First-principles data

cesium zinc phosphide (CsZn4P3) (space group P4/mmm, no. 123)
functional: r²SCAN
ε$_∞$ (r2SCAN): 8.65

MgS$_2$O$_7$ (space group Cmcm)
functional: r²SCAN
ε$_∞$ (r2SCAN): 2.26

YI$_3$ (space group R-3)
functional: r²SCAN
ε$_∞$ (r2SCAN): 4.14

NaH2BCO5 (space group P-1)
functional: r²SCAN
ε$_∞$ (r2SCAN): 2.38

behierite (TaBO$_4$)
functional: r²SCAN
ε$_∞$ (r2SCAN): 4.76

LiLuW$_2$O$_8$ (space group P2/c)
functional: r²SCAN
ε$_∞$ (r2SCAN): 4.22

Ag$_7$ZrF$_{15}$ (space group Cm)
functional: r²SCAN
ε$_∞$ (r2SCAN): 6.27

rock-salt RbF (space group Fm-3m)
functional: r²SCAN
ε$_∞$ (r2SCAN): 2.06
experiment: electronic permittivity 1.93 (square of refractive index)

LiSnF$_3$ (space group R3m)
functional: r²SCAN
ε$_∞$ (r2SCAN): 2.98

Th(SeO$_3$)$_2$ (space group C2/c)
functional: r²SCAN
ε$_∞$ (r2SCAN): 3.62

CsInO$_2$ (space group R-3m)
functional: r²SCAN
ε$_∞$ (r2SCAN): 4.20

La$_2$GaAlO$_6$ (space group C2/m)
functional: r²SCAN
ε$_∞$ (r2SCAN): 4.49

Li$_5$Hg$_2$As$_3$Se$_{12}$ (space group I-4)
functional: r²SCAN
ε$_∞$ (r2SCAN): 6.83

B4O5F2 (space group Cmc21)
functional: r²SCAN
ε$_∞$ (r2SCAN): 2.43

BaMg$_2$F$_6$ (space group Fd-3m)
functional: r²SCAN
ε$_∞$ (r2SCAN): 2.13

Li$_4$Si$_3$O$_8$ (space group I-4)
functional: r²SCAN
ε$_∞$ (r2SCAN): 2.56